Relaxed structures from a DFT study of these cases:
- Cu on Ga's site with added H near the interface of amorphous SiO2 on amorphous InGaZnO4
- Cu on Ga's site near the interface of amorphous SiO2 on amorphous InGaZnO4

They can include metastable forms and reference structures, such as a clean host or a free molecule. Learned potentials proposed many of the starting structures, and made any amorphous part.

A periodic cell (CuGa19In20O150Si35Zn20), relaxed in r2SCAN:
245
Lattice="11 0 0 0 11 0 0 0 26.3236" pbc="T T T"
O 6.871 4.553 -0.001
Si 9.314 10.091 0.093
O 4.739 10.301 0.098
O 7.62 9.979 0.168
O 9.756 0.565 0.42
O 6.712 1.9 0.408
O 1.554 7.489 0.524
Zn 8.832 2.156 0.622
O 4.635 3.769 0.582
Zn 0.466 5.794 0.564
Ga 6.28 0.165 0.743
O 2.162 2.516 0.734
O 2.086 10.433 0.835
In 5.409 5.81 0.944
O 9.565 6.043 0.985
O 6.656 7.476 1.152
O 10.006 9.058 1.167
In 8.651 7.579 1.905
Ga 0.928 8.749 1.9
Zn 3.013 3.889 1.988
In 1.924 1.028 2.212
O 9.044 3.278 2.163
O 1.089 4.762 2.178
O 6.076 10.798 2.509
O 4.31 5.427 2.693
Zn 4.642 9.395 2.703
Ga 10.695 3.652 2.833
O 2.722 8.475 2.834
O 10.961 7.519 3.091
O 5.995 2.86 3.154
O 0.734 10.253 3.181
O 0.445 2.043 3.287
O 3.539 10.945 3.346
O 3.153 2.528 3.44
Zn 7.866 2.567 3.487
O 8.159 8.559 3.66
Ga 5.577 4.529 3.79
Zn 3.681 7.013 3.754
Zn 7.472 10.328 3.842
O 7.026 5.668 3.903
Zn 0.826 5.949 3.873
In 5.071 1.221 4.048
O 8.559 0.897 4.199
Ga 2.275 9.858 4.153
O 5.142 8.25 4.267
O 10.355 4.613 4.434
In 10.642 0.645 4.625
In 9.964 8.23 4.795
Zn 6.856 7.444 4.86
O 2.418 6.183 4.954
Ga 2.563 2.199 5.173
O 6.257 10.906 5.306
O 1.722 0.556 5.424
O 4.788 4.578 5.442
In 8.401 4.978 5.387
O 7.325 3.178 5.537
O 2.656 9.056 5.721
O 10.123 9.988 5.782
O 8.619 6.99 5.867
O 4.229 1.811 5.952
Zn 5.088 9.364 5.962
O 1.835 3.602 6.129
O 0.228 7.145 6.129
O 10.148 1.931 6.241
Zn 10.892 3.732 6.21
In 7.97 1.249 6.344
Ga 3.154 4.958 6.268
Ga 1.968 7.545 6.511
Ga 5.647 3.525 6.767
O 6.233 7.978 6.922
O 9.523 4.805 7.237
In 2.12 10.536 7.292
O 3.184 6.449 7.408
Ga 10.021 6.672 7.493
O 6.205 1.89 7.584
O 4.289 10.138 7.584
O 6.614 4.919 7.654
Zn 9.968 9.969 7.715
Ga 4.645 0.944 7.758
O 3.963 3.955 7.794
O 7.964 10.663 7.876
Ga 7.494 8.809 7.972
Zn 5.37 6.502 8.056
Zn 10.543 1.786 8.228
O 1.674 8.646 8.207
O 9.244 8.207 8.267
O 0.391 0.054 8.385
O 2.89 1.283 8.421
O 8.64 2.216 8.382
Ga 2.556 3.102 8.593
Ga 8.003 4.017 8.598
O 0.394 6.188 8.744
O 0.723 3.299 8.821
Ga 7.159 1.214 9.325
In 2.292 6.978 9.407
O 4.476 7.497 9.508
Ga 10.762 4.711 9.641
O 5.305 0.568 9.655
O 6.903 8.819 9.732
In 4.856 9.501 9.803
O 6.847 3.075 9.885
O 8.947 4.946 9.866
Zn 0.999 9.615 9.934
O 3.347 3.078 10.369
Zn 5.168 3.757 10.514
O 6.053 5.56 10.721
O 3.214 5.703 10.748
O 2.934 10.062 10.704
O 10.362 10.281 10.711
In 3.126 1.075 10.852
In 8.482 9.456 10.9
O 7.896 0.625 10.981
O 1.388 8.044 11.128
O 9.851 2.588 11.336
O 0.517 4.979 11.312
Cu 7.711 5.983 11.281
Ga 4.674 6.639 11.379
Ga 10.536 0.894 11.639
Zn 2.32 4.236 11.571
In 7.847 2.801 11.74
O 9.013 7.18 11.736
O 1.268 1.537 11.828
O 4.756 8.424 12.049
O 5.731 2.61 12.246
In 0.166 6.873 12.35
Zn 10.643 3.84 12.627
O 7.622 4.77 12.674
In 2.677 8.913 12.741
O 7.575 9.373 12.781
O 3.616 1.177 12.932
O 9.912 0.069 13.24
Zn 7.889 0.27 13.246
O 4.495 5.655 13.151
Si 5.123 1.567 13.411
O 5.925 0.146 13.455
O 2.347 4.138 13.5
O 2.145 6.865 13.458
Ga 5.768 9.181 13.503
Zn 8.531 7.848 13.595
O 10.428 8.432 13.623
O 10.275 5.485 13.672
O 1.361 10.262 13.731
In 1.836 1.855 13.904
O 8.194 2.135 13.863
Si 3.029 5.578 13.944
In 5.947 4.26 13.958
O 10.835 2.623 14.113
Si 10.805 9.943 14.053
O 6.631 7.785 14.473
O 4.07 9.25 14.47
O 5.166 2.502 14.702
Si 9.412 2.526 14.898
Si 9.752 5.424 15.192
O 8.659 6.641 15.409
O 9.039 4.004 15.47
O 3.351 5.624 15.529
O 6.35 5.319 15.601
O 10.299 10.076 15.598
Si 7.007 6.748 15.673
O 2.169 1.961 15.867
Si 4.053 9.688 16.053
O 9.587 1.541 16.157
O 0.013 5.615 16.164
O 5.356 10.626 16.222
O 2.725 10.472 16.518
O 7.854 10.689 16.559
Si 9.442 10.996 16.61
Si 3.562 5.098 17.045
O 4.257 8.44 17.046
Si 2.473 0.991 17.087
O 4.392 3.731 17.053
O 6.681 7.383 17.12
Si 6.466 0.176 17.246
O 6.305 1.783 17.39
O 2.074 4.905 17.685
Si 0.555 5.46 17.663
Si 4.951 2.515 17.932
Si 5.252 7.487 17.889
O 3.779 1.402 17.976
O 4.427 6.106 17.983
O 1.25 1.009 18.143
O 9.967 10.743 18.11
O 0.523 6.957 18.291
O 10.565 4.498 18.514
O 6.33 10.545 18.735
Si 10.934 0.696 18.993
O 10.054 2.022 19.301
O 5.668 8.077 19.349
O 5.322 3.072 19.416
O 2.547 8.071 19.622
Si 1.097 7.35 19.735
Si 10.322 3.529 19.783
Si 5.782 9.607 19.918
O 3.101 4.018 20.438
O 4.258 9.946 20.37
O 0.343 10.991 20.379
O 0.101 8.369 20.5
O 1.275 6 20.595
O 0.64 3.474 20.709
Si 4.681 3.837 20.668
O 9.09 4.07 20.709
O 5.264 5.341 20.871
Si 3.273 8.781 20.893
Si 1.747 4.554 21.109
Si 0.567 9.704 21.309
O 6.657 9.781 21.26
O 4.016 7.62 21.76
O 2.115 9.504 21.757
O 4.932 2.997 22.027
Si 5.004 6.383 22.08
Si 8.798 3.94 22.294
O 6.464 6.953 22.431
O 7.511 3.011 22.555
O 1.913 4.7 22.704
O 10.742 9.878 22.664
O 8.879 8.034 22.847
Si 6.68 10.353 22.795
O 6.01 0.822 22.899
Si 6.07 2.421 23.011
O 10.137 3.4 23.018
O 8.523 5.394 23.023
O 8.257 10.591 23.128
Si 7.84 6.869 23.228
O 4.374 5.538 23.342
Si 9.388 9.483 23.404
O 6.011 9.347 23.848
Si 2.918 5.047 23.905
O 5.743 2.892 24.531
Si 10.56 3.426 24.587
O 2.365 6.339 24.733
O 0.731 2.341 24.831
O 2.965 3.686 24.797
O 7.573 6.917 24.838
O 9.694 9.431 24.983
O 2.982 0.914 25.146
O 2.829 9.085 25.094
O 10.902 4.921 25.168
O 9.127 3.166 25.342
Si 2.24 2.364 25.442
In 8.702 5.261 25.646
In 6.182 8.451 25.649
Si 2.755 7.571 25.717
Si 3.144 10.47 25.92
Si 5.934 3.219 26.102
O 4.308 7.279 26.197

A periodic cell (CuGa19In20O150Si35Zn20, net moment 2 μB), relaxed in r2SCAN:
245
Lattice="11 0 0 0 11 0 0 0 26.3236" pbc="T T T"
O 6.873 4.529 0.03
Si 9.272 10.06 0.101
O 7.58 9.96 0.181
O 4.663 10.28 0.195
O 9.721 0.545 0.347
O 6.681 1.883 0.346
O 4.606 3.774 0.541
O 1.544 7.477 0.534
Zn 8.813 2.14 0.611
Zn 0.484 5.771 0.567
Ga 6.247 0.164 0.715
O 2.128 2.521 0.716
O 1.993 10.431 0.809
In 5.415 5.791 0.948
O 9.592 6.004 1.026
O 6.732 7.406 1.156
O 9.977 9.063 1.196
Ga 0.894 8.776 1.901
Zn 2.995 3.902 1.973
In 8.718 7.535 1.995
In 1.861 1.049 2.198
O 9.041 3.216 2.169
O 1.084 4.77 2.201
O 6.08 10.842 2.487
Zn 4.577 9.45 2.571
O 4.332 5.429 2.699
O 2.636 8.502 2.827
Ga 10.66 3.677 2.867
O 6.036 2.91 3.103
O 10.893 7.545 3.119
O 0.713 10.305 3.157
O 0.442 2.081 3.337
O 3.505 10.975 3.263
O 3.16 2.563 3.416
Zn 7.915 2.537 3.561
Zn 3.644 7.041 3.677
O 8.158 8.547 3.736
Ga 5.613 4.548 3.797
In 5.053 1.271 3.93
Zn 0.779 5.972 3.897
Zn 7.395 10.308 3.864
O 7.081 5.648 4.03
O 5.113 8.283 4.092
Ga 2.253 9.909 4.146
O 8.58 0.786 4.263
O 10.294 4.669 4.439
In 10.659 0.619 4.651
Zn 6.766 7.434 4.766
O 2.424 6.226 4.936
In 9.946 8.246 4.879
Ga 2.616 2.249 5.168
O 6.109 10.922 5.24
O 1.816 0.593 5.374
O 7.369 3.069 5.456
O 4.838 4.669 5.473
In 8.259 4.98 5.72
O 2.769 9.067 5.686
Zn 4.959 9.423 5.824
O 10.733 9.859 5.841
O 4.345 1.979 5.871
Zn 10.931 3.81 6.114
O 0.224 7.047 6.131
O 8.59 7.068 6.051
O 10.177 1.988 6.188
O 1.906 3.645 6.169
Ga 3.189 5.025 6.241
In 7.919 1.203 6.41
Ga 1.922 7.609 6.472
Ga 5.66 3.441 6.678
O 6.094 7.939 6.725
O 8.242 10.319 7.214
In 2.078 10.541 7.25
O 9.704 4.812 7.336
O 3.1 6.48 7.422
O 6.886 4.671 7.513
Ga 10.01 6.689 7.523
O 6.226 1.889 7.62
O 4.308 10.16 7.609
Ga 4.657 0.98 7.69
Ga 7.498 8.705 7.69
Zn 10.091 9.838 7.74
O 4.035 4.036 7.9
Zn 4.921 7.085 7.941
Zn 10.71 1.822 8.037
O 2.863 1.357 8.059
O 1.564 8.662 8.122
O 0.422 0.083 8.447
O 9.153 8.112 8.433
O 8.767 2.073 8.483
Ga 2.534 3.072 8.524
O 0.726 3.322 8.775
Ga 7.802 3.641 8.753
O 0.273 6.269 8.898
O 6.701 8.932 9.38
Ga 10.705 4.667 9.523
In 2.092 7.087 9.475
O 4.137 7.7 9.577
O 4.89 0.698 9.763
Zn 4.752 4.343 9.81
In 4.728 9.63 9.804
Zn 9.125 0.903 10.007
O 6.431 3.322 9.977
O 8.891 4.594 10.012
Zn 0.852 9.82 10.092
O 3.192 3.086 10.306
O 9.97 10.194 10.405
O 5.896 5.932 10.46
Ga 6.247 1.647 10.594
In 8.358 8.964 10.635
O 3.091 5.666 10.726
Cu 7.639 5.77 10.917
O 2.749 10.229 10.863
O 7.535 0.491 11.015
In 3.263 1.2 11.222
O 1.243 8.12 11.176
O 9.911 2.176 11.261
O 0.236 4.819 11.352
Ga 4.508 6.718 11.39
O 8.926 7.042 11.5
Zn 2.066 4.12 11.557
O 5.205 2.02 12.098
O 4.667 8.492 12.06
O 1.529 1.871 12.183
In 9.403 3.866 12.304
In 0.168 6.746 12.345
Ga 10.845 1.266 12.51
O 7.527 4.767 12.514
O 7.472 9.238 12.54
In 2.646 8.992 12.786
Zn 7.893 0.302 12.941
O 4.555 5.727 13.119
O 9.854 10.889 13.226
O 2.157 6.875 13.419
Zn 8.399 7.71 13.365
O 3.518 0.818 13.542
O 2.451 4.216 13.522
Ga 5.793 9.109 13.513
Si 5.063 1.318 13.595
O 10.262 8.232 13.58
O 6.051 0.027 13.668
O 10.08 5.414 13.669
O 8.296 2.227 13.771
In 6.031 4.238 13.831
O 1.204 10.063 13.779
Si 3.11 5.66 13.94
O 10.822 2.484 14.029
Si 10.669 9.718 14.074
In 2.084 2.259 14.238
O 6.735 7.714 14.441
O 4.106 9.145 14.546
O 5.262 2.538 14.61
Si 9.421 2.443 14.926
Si 9.755 5.371 15.261
O 6.37 5.266 15.522
O 3.413 5.694 15.528
O 9.169 3.9 15.593
O 8.68 6.537 15.615
O 10.139 9.843 15.605
Si 7.039 6.688 15.688
O 9.613 1.378 16.104
O 0.113 5.59 16.094
Si 4.04 9.698 16.088
O 1.966 2.096 16.203
O 5.329 10.648 16.291
O 2.728 10.56 16.473
Si 9.412 10.86 16.625
O 7.822 10.633 16.672
O 4.397 3.729 17.005
Si 3.6 5.121 17.037
O 6.612 7.385 17.076
Si 2.467 0.986 17.238
O 4.196 8.494 17.15
Si 6.447 0.182 17.311
O 6.319 1.8 17.39
Si 0.589 5.458 17.628
O 2.115 4.93 17.67
Si 4.976 2.549 17.933
Si 5.231 7.513 17.911
O 3.821 1.42 18.031
O 4.45 6.107 18.001
O 10.025 10.659 18.096
O 0.509 6.95 18.265
O 1.36 0.806 18.392
O 10.599 4.477 18.458
O 6.297 10.602 18.816
Si 10.914 0.619 19.047
O 10.081 1.999 19.2
O 5.351 3.154 19.389
O 5.697 8.091 19.36
O 2.515 8.052 19.623
Si 10.345 3.496 19.722
Si 1.066 7.33 19.724
Si 5.76 9.613 19.962
O 3.104 4.021 20.441
O 4.224 9.931 20.374
O 0.07 8.337 20.504
O 0.123 10.966 20.5
O 9.105 4.014 20.647
O 1.239 5.966 20.56
O 0.652 3.434 20.665
Si 4.688 3.862 20.665
O 5.254 5.367 20.878
Si 3.229 8.777 20.892
Si 1.733 4.534 21.096
O 6.613 9.768 21.316
Si 0.501 9.661 21.353
O 2.071 9.523 21.731
O 3.964 7.619 21.771
O 4.951 2.982 21.992
Si 4.965 6.392 22.094
Si 8.799 3.912 22.235
O 7.529 2.961 22.501
O 6.405 6.982 22.471
O 1.879 4.705 22.691
O 8.834 8.003 22.826
O 10.752 9.764 22.757
Si 6.671 10.347 22.846
O 6.007 0.819 22.946
O 8.479 5.373 22.902
Si 6.082 2.422 22.995
O 10.134 3.407 22.992
O 8.259 10.563 23.145
Si 7.814 6.823 23.202
O 4.339 5.519 23.332
Si 9.355 9.421 23.436
Si 2.889 5.026 23.901
O 6.003 9.366 23.922
O 5.756 2.955 24.491
Si 10.538 3.418 24.568
O 0.704 2.325 24.81
O 2.941 3.65 24.763
O 2.365 6.31 24.76
O 7.579 6.842 24.818
O 9.614 9.322 25.018
O 2.96 0.893 25.147
O 2.819 9.063 25.101
O 10.888 4.909 25.163
O 9.105 3.159 25.323
Si 2.21 2.343 25.427
In 8.704 5.243 25.699
Si 2.753 7.553 25.736
In 6.236 8.39 25.673
Si 3.093 10.452 25.936
Si 5.917 3.221 26.079
O 4.313 7.276 26.222

A periodic cell (CuGa19In20O150Si35Zn20, charge -2), relaxed in r2SCAN:
245
Lattice="11 0 0 0 11 0 0 0 26.3236" pbc="T T T"
O 4.813 10.293 0.001
O 7.65 9.931 0.133
Si 9.342 10.012 0.097
O 9.795 0.496 0.35
O 6.762 1.857 0.336
O 4.671 3.724 0.534
O 1.557 7.464 0.518
Zn 8.889 2.093 0.602
Zn 0.486 5.741 0.632
Ga 6.328 0.134 0.718
O 2.202 2.495 0.719
O 2.18 10.462 0.786
In 5.428 5.765 0.935
O 9.579 5.991 0.988
O 6.685 7.423 1.154
O 10.003 8.994 1.194
Zn 3.001 3.858 2.019
In 8.677 7.501 1.961
Ga 0.94 8.632 1.974
In 1.968 0.978 2.209
O 9.075 3.162 2.164
O 1.093 4.697 2.216
O 6.143 10.72 2.465
O 4.337 5.338 2.668
Zn 4.718 9.312 2.748
O 2.737 8.388 2.834
Ga 10.709 3.562 2.874
O 6.048 2.768 3.07
O 10.959 7.407 3.112
O 0.815 10.205 3.11
O 0.473 1.953 3.293
O 3.595 10.868 3.281
O 3.182 2.483 3.448
Zn 7.932 2.406 3.508
Ga 5.62 4.424 3.746
Zn 3.699 6.926 3.743
O 8.202 8.47 3.714
O 7.078 5.536 3.925
Zn 7.461 10.216 3.896
In 5.112 1.149 3.986
Zn 0.78 5.846 4.041
O 8.661 0.701 4.219
O 5.202 8.104 4.217
Ga 2.323 9.809 4.152
O 10.353 4.462 4.483
In 10.735 0.524 4.659
Zn 6.867 7.309 4.895
In 9.98 8.115 4.86
O 2.494 6.07 4.966
Ga 2.667 2.182 5.215
O 6.147 10.767 5.229
O 1.882 0.51 5.363
O 7.378 2.91 5.421
O 4.845 4.476 5.409
In 8.313 4.835 5.547
O 2.838 8.942 5.662
O 10.861 9.721 5.729
O 4.388 1.858 5.911
O 8.615 6.893 5.893
Zn 5.041 9.255 5.974
O 0.28 6.871 6.055
Zn 10.961 3.588 6.243
O 10.245 1.771 6.314
O 1.951 3.546 6.264
Ga 3.298 4.931 6.33
In 8.067 1.123 6.393
Ga 2.011 7.453 6.457
Ga 5.721 3.32 6.657
O 6.199 7.861 6.945
O 8.382 10.223 7.127
O 9.626 4.656 7.225
In 2.115 10.426 7.236
O 6.874 4.631 7.368
O 3.285 6.42 7.434
Ga 10.101 6.496 7.512
O 6.263 1.665 7.601
Zn 10.246 9.636 7.621
O 4.286 10.108 7.616
Ga 4.588 0.914 7.722
Ga 7.603 8.697 7.829
O 4.105 3.863 7.878
O 1.532 8.528 7.982
O 2.817 1.282 8.128
Zn 5.216 6.792 8.289
O 9.305 8.007 8.277
Zn 10.509 1.601 8.358
O 0.446 10.914 8.439
O 8.597 2.043 8.461
Ga 2.481 3.022 8.521
Ga 8.075 3.911 8.595
O 0.468 6.03 8.735
O 0.655 3.173 8.873
In 2.134 7.118 9.441
Ga 6.925 1.394 9.467
O 6.924 9.28 9.467
O 4.157 7.842 9.58
O 5.096 0.754 9.704
Ga 10.762 4.618 9.703
O 6.693 3.23 9.836
Zn 4.96 4.175 9.782
O 8.97 4.904 9.816
In 4.836 9.696 9.897
O 5.859 5.925 10.096
Zn 1.026 10.007 10.168
O 3.257 3.169 10.277
O 3.144 5.797 10.697
In 8.496 9.584 10.828
O 10.31 10.631 10.777
Cu 7.66 6.305 10.865
O 2.908 10.353 10.882
O 7.701 0.744 11.024
O 1.302 8.255 11.093
In 3.421 1.334 11.208
Ga 4.638 6.756 11.279
O 9.681 2.703 11.433
O 0.429 5.077 11.385
O 9.05 7.53 11.445
Zn 2.24 4.314 11.519
Ga 10.561 1.138 11.837
In 7.597 2.914 11.78
O 1.31 1.79 11.967
O 4.741 8.553 12.053
O 5.47 2.304 12.16
In 0.044 7.044 12.278
Zn 10.306 4.071 12.646
O 7.359 4.798 12.551
In 2.665 9.031 12.75
O 7.466 9.5 12.658
O 4.48 5.847 13.087
Zn 7.837 0.351 13.206
O 9.881 0.18 13.345
Zn 8.39 7.867 13.308
O 3.52 1.146 13.35
O 2.076 6.984 13.407
O 2.383 4.277 13.474
Ga 5.754 9.261 13.526
Si 5.087 1.589 13.586
O 10.249 8.488 13.65
O 5.91 0.18 13.734
O 10.011 5.713 13.678
O 1.276 10.199 13.75
O 8.12 2.174 13.917
Si 3.022 5.742 13.878
In 1.789 2.216 14.012
In 5.952 4.461 13.974
O 10.735 2.826 14.125
Si 10.724 9.97 14.084
O 6.729 7.868 14.425
O 4.058 9.246 14.536
O 5.239 2.694 14.727
Si 9.323 2.615 14.918
Si 9.643 5.534 15.245
O 8.94 4.095 15.504
O 3.335 5.75 15.48
O 6.231 5.522 15.661
O 8.622 6.711 15.707
Si 6.99 6.903 15.72
O 10.278 10.116 15.654
O 2.021 2.192 16.004
O 0.005 5.629 16.117
Si 3.975 9.782 16.075
O 9.573 1.618 16.172
O 5.306 10.655 16.331
O 2.677 10.665 16.441
Si 9.42 0.07 16.618
O 7.833 10.755 16.602
O 4.403 3.836 17.025
Si 3.567 5.199 16.982
Si 2.422 1.134 17.114
O 6.535 7.667 17.073
O 4.048 8.578 17.152
Si 6.449 0.234 17.282
O 6.29 1.846 17.377
O 2.085 4.966 17.635
Si 0.564 5.505 17.609
Si 4.95 2.611 17.894
Si 5.135 7.633 17.882
O 3.756 1.525 17.974
O 4.393 6.207 17.957
O 9.942 10.815 18.128
O 1.266 1.035 18.244
O 0.554 6.998 18.264
O 10.585 4.554 18.498
O 6.331 10.649 18.799
Si 10.907 0.741 19.025
O 10.041 2.081 19.318
O 5.354 3.16 19.376
O 5.597 8.162 19.36
O 2.571 8.131 19.634
Si 1.131 7.385 19.707
Si 10.336 3.591 19.765
Si 5.776 9.676 19.947
O 0.267 0.022 20.424
O 3.116 4.001 20.445
O 4.266 10.025 20.448
O 0.119 8.386 20.48
Si 4.705 3.872 20.648
O 1.334 6.034 20.564
O 0.653 3.52 20.69
O 9.119 4.141 20.71
O 5.234 5.393 20.851
Si 3.282 8.836 20.917
Si 1.772 4.582 21.093
Si 0.551 9.718 21.312
O 6.687 9.784 21.273
O 4.018 7.667 21.786
O 2.103 9.55 21.759
O 5.005 3.01 21.984
Si 4.998 6.415 22.08
Si 8.837 3.94 22.29
O 6.474 6.944 22.42
O 7.577 2.966 22.514
O 1.923 4.733 22.688
O 10.745 9.84 22.681
O 8.886 7.999 22.833
Si 6.702 10.335 22.815
O 6.042 0.814 22.901
Si 6.122 2.415 22.983
O 10.181 3.411 23.009
O 8.516 5.368 23.046
Si 7.838 6.849 23.236
O 8.276 10.556 23.174
O 4.381 5.55 23.329
Si 9.4 9.432 23.427
O 6.026 9.312 23.84
Si 2.927 5.059 23.899
O 5.801 2.917 24.486
Si 10.601 3.412 24.585
O 2.379 6.351 24.72
O 0.776 2.327 24.81
O 2.984 3.691 24.772
O 7.574 6.898 24.84
O 9.725 9.322 24.994
O 3.046 0.924 25.088
O 2.866 9.072 25.075
O 10.941 4.901 25.177
O 9.169 3.135 25.328
Si 2.286 2.355 25.43
In 8.733 5.236 25.641
Si 2.767 7.57 25.724
In 6.189 8.433 25.668
Si 3.208 10.477 25.875
Si 5.981 3.19 26.075
O 4.317 7.257 26.207
O 6.913 4.523 26.316

A periodic cell (CuGa19In20O150Si35Zn20, charge -2), relaxed in r2SCAN:
245
Lattice="11 0 0 0 11 0 0 0 26.3236" pbc="T T T"
O 7.636 9.923 0.133
Si 9.328 10.002 0.098
O 9.782 0.486 0.349
O 6.751 1.849 0.337
O 4.659 3.715 0.531
O 1.54 7.456 0.515
Zn 8.878 2.083 0.603
Zn 0.472 5.732 0.631
Ga 6.314 0.127 0.714
O 2.189 2.49 0.717
O 2.164 10.457 0.782
In 5.413 5.755 0.933
O 9.566 5.983 0.988
O 6.672 7.411 1.152
O 9.988 8.985 1.196
Zn 2.98 3.853 2.021
In 8.662 7.49 1.964
Ga 0.919 8.623 1.972
In 1.948 0.972 2.204
O 9.055 3.16 2.161
O 1.073 4.691 2.218
O 6.125 10.715 2.459
O 4.319 5.33 2.663
Zn 4.702 9.307 2.745
O 2.715 8.382 2.827
Ga 10.687 3.56 2.877
O 6.025 2.764 3.067
O 10.936 7.4 3.11
O 0.793 10.197 3.109
O 0.449 1.947 3.282
O 3.575 10.862 3.274
O 3.158 2.475 3.443
Zn 7.91 2.409 3.503
Ga 5.603 4.421 3.746
Zn 3.676 6.919 3.736
O 8.181 8.469 3.708
O 7.061 5.532 3.924
Zn 7.441 10.215 3.893
In 5.09 1.144 3.981
Zn 0.757 5.841 4.046
Ga 2.305 9.803 4.144
O 8.639 0.703 4.22
O 5.179 8.095 4.207
O 10.329 4.457 4.488
In 10.715 0.526 4.654
Zn 6.843 7.305 4.892
In 9.958 8.115 4.855
O 2.474 6.063 4.958
Ga 2.642 2.179 5.211
O 6.12 10.756 5.218
O 1.858 0.505 5.357
O 7.359 2.915 5.411
O 4.828 4.477 5.407
In 8.292 4.834 5.56
O 2.809 8.937 5.656
O 10.804 9.732 5.733
O 4.364 1.854 5.9
O 8.592 6.893 5.884
O 0.258 6.871 6.046
Zn 5.014 9.247 5.967
O 10.232 1.775 6.312
O 1.926 3.545 6.251
Zn 10.938 3.596 6.257
Ga 3.275 4.926 6.326
In 8.065 1.139 6.388
Ga 1.989 7.448 6.455
Ga 5.705 3.321 6.653
O 6.169 7.858 6.935
O 9.607 4.671 7.243
O 8.336 10.259 7.189
In 2.088 10.425 7.232
O 6.861 4.622 7.373
O 3.246 6.41 7.434
Ga 10.079 6.511 7.506
O 6.244 1.661 7.577
Zn 10.211 9.654 7.63
O 4.26 10.111 7.6
Ga 4.562 0.916 7.703
Ga 7.567 8.696 7.827
O 4.082 3.844 7.862
O 1.493 8.533 7.969
O 2.793 1.281 8.123
Zn 5.201 6.779 8.303
O 9.275 8.017 8.255
Zn 10.489 1.61 8.366
O 0.425 10.921 8.444
O 8.584 2.066 8.451
Ga 2.467 3.019 8.525
Ga 8.043 3.938 8.637
O 0.44 6.049 8.735
O 0.644 3.183 8.871
Ga 6.917 1.381 9.417
In 2.099 7.14 9.44
O 6.891 9.222 9.481
O 4.107 7.864 9.562
O 5.08 0.756 9.68
Ga 10.754 4.632 9.697
O 6.679 3.201 9.847
Zn 4.959 4.162 9.756
O 8.966 4.876 9.878
In 4.82 9.699 9.88
O 5.766 5.898 10.032
Zn 1.024 10.018 10.176
O 3.254 3.177 10.28
O 3.045 5.854 10.758
In 8.486 9.583 10.802
O 10.308 10.628 10.789
O 2.912 10.364 10.888
O 7.67 0.693 10.97
O 1.308 8.28 11.117
In 3.434 1.339 11.21
Ga 4.609 6.742 11.229
O 0.418 5.057 11.388
O 9.172 7.591 11.379
O 9.668 2.648 11.468
Zn 2.23 4.306 11.524
Cu 8.062 6.08 11.568
In 7.586 2.784 11.771
Ga 10.576 1.103 11.87
O 1.317 1.78 11.982
O 4.738 8.521 12.052
O 5.461 2.267 12.178
In 0.089 7.034 12.306
Zn 10.335 4.022 12.644
O 7.327 4.668 12.555
O 7.468 9.47 12.648
In 2.675 9.026 12.746
O 4.471 5.815 13.084
Zn 7.859 0.277 13.292
Zn 8.405 7.865 13.307
O 9.885 0.132 13.373
O 3.521 1.107 13.361
O 2.075 6.973 13.437
O 2.376 4.255 13.485
Ga 5.75 9.221 13.522
Si 5.085 1.541 13.602
O 5.917 0.14 13.745
O 10.052 5.665 13.683
O 10.258 8.444 13.705
O 1.282 10.173 13.773
O 8.116 2.126 13.93
Si 3.017 5.722 13.885
In 1.797 2.188 14.026
In 5.886 4.43 13.976
O 10.737 2.778 14.133
Si 10.736 9.931 14.119
O 6.735 7.892 14.471
O 4.054 9.227 14.536
O 5.243 2.65 14.74
Si 9.323 2.583 14.925
Si 9.656 5.502 15.244
O 8.942 4.066 15.497
O 3.346 5.718 15.486
O 6.25 5.499 15.632
O 8.635 6.682 15.696
Si 7.006 6.881 15.723
O 10.295 10.095 15.689
O 2.029 2.155 16.016
O 0.012 5.595 16.123
Si 3.981 9.752 16.079
O 9.57 1.595 16.188
O 5.303 10.639 16.332
O 2.681 10.624 16.466
Si 9.421 0.048 16.638
O 7.833 10.732 16.597
O 4.405 3.807 17.027
Si 3.568 5.17 16.991
Si 2.424 1.097 17.129
O 6.564 7.6 17.106
O 4.079 8.54 17.144
Si 6.45 0.21 17.284
O 6.291 1.821 17.388
O 2.087 4.941 17.644
Si 0.566 5.486 17.616
Si 4.949 2.585 17.904
Si 5.152 7.594 17.893
O 3.755 1.498 17.989
O 4.397 6.174 17.968
O 9.925 10.8 18.154
O 1.26 1.003 18.252
O 0.558 6.984 18.26
O 10.582 4.543 18.506
O 6.338 10.616 18.797
Si 10.902 0.726 19.04
O 10.04 2.07 19.325
O 5.351 3.142 19.382
O 5.599 8.134 19.371
O 2.571 8.121 19.628
Si 1.131 7.375 19.703
Si 10.331 3.58 19.773
Si 5.78 9.651 19.949
O 0.26 0.015 20.442
O 3.111 3.987 20.444
O 4.27 10.007 20.446
O 0.12 8.377 20.476
O 1.333 6.024 20.56
O 0.647 3.511 20.699
Si 4.698 3.855 20.652
O 9.111 4.13 20.713
O 5.23 5.375 20.857
Si 3.282 8.821 20.915
Si 1.769 4.573 21.094
Si 0.551 9.704 21.318
O 6.69 9.767 21.275
O 4.01 7.65 21.785
O 2.104 9.537 21.757
O 4.992 2.992 21.988
Si 4.993 6.401 22.081
Si 8.826 3.929 22.292
O 6.468 6.934 22.417
O 7.566 2.955 22.513
O 1.92 4.728 22.688
O 10.748 9.814 22.691
O 8.88 7.985 22.833
Si 6.702 10.321 22.816
O 6.04 0.799 22.901
Si 6.114 2.401 22.984
O 10.171 3.4 23.01
O 8.505 5.357 23.049
Si 7.83 6.839 23.237
O 8.277 10.544 23.171
O 4.378 5.539 23.335
Si 9.397 9.416 23.429
O 6.026 9.3 23.84
Si 2.921 5.051 23.901
O 5.791 2.901 24.487
Si 10.591 3.403 24.586
O 2.37 6.342 24.721
O 0.765 2.318 24.808
O 2.975 3.682 24.77
O 7.564 6.888 24.84
O 9.714 9.308 24.998
O 3.035 0.916 25.086
O 2.852 9.064 25.073
O 10.929 4.892 25.178
O 9.158 3.125 25.329
Si 2.275 2.347 25.428
In 8.721 5.226 25.642
Si 2.753 7.562 25.725
In 6.178 8.422 25.669
Si 3.194 10.469 25.873
Si 5.97 3.181 26.074
O 4.304 7.251 26.21
O 6.901 4.515 26.313
O 4.799 10.284 26.32
